Q: What does PET-OMat-S (machine-learned potential) give for Mg2YSiGe (Cmmm) (1 + 1 superlattice)?
A: The E_form is -0.41 eV/atom.

Task: estimate the LDA result for ordered YTa0.5Nb0.5O4 (P2/c) (2 + 2 superlattice) (remark: doubtful: it includes the strain energy of another functional's geometry).
Answer: E_form -3.70 eV/atom